Calculated properties

CsIn4Sb5 (Pm)
functional: r2SCAN+rVV10
formation enthalpy: -0.27 eV atom⁻¹

CuInSi2P4 (I-42m)
functional: HSE06+D3
formation enthalpy: -0.21 eV atom⁻¹

LaAsO4 (I41/a)
functional: HSE06
formation enthalpy: -2.48 eV atom⁻¹
measured: LaAsO4 (P21/c): formation enthalpy -1556.9 kJ/mol (298 K)

BaSc8SnSb2Te7 (P2/m)
functional: r²SCAN
formation enthalpy: -1.34 eV atom⁻¹

CsBa4Si5 (Cmcm)
functional: r2SCAN+rVV10
formation enthalpy: -0.44 eV atom⁻¹

Ca15Sn16TeO48 (P1)
functional: B3LYP
formation enthalpy: -2.27 eV atom⁻¹

HfTi12 (P-6), no spin
functional: r²SCAN
formation enthalpy: 0.01 eV atom⁻¹

Nb4CoGa (P4/nbm)
functional: r²SCAN
formation enthalpy: -0.18 eV atom⁻¹

Ba3Ir2O7 (I4/mmm)
functional: r²SCAN
formation enthalpy: -1.97 eV atom⁻¹

MgB (R-3m)
functional: r²SCAN
formation enthalpy: -0.13 eV atom⁻¹

Cs3Ta2As4O12Cl (P-3)
functional: r²SCAN
formation enthalpy: -2.05 eV atom⁻¹

Nb8Mo2Co2Pt3 (Pm)
functional: r²SCAN
formation enthalpy: -0.29 eV atom⁻¹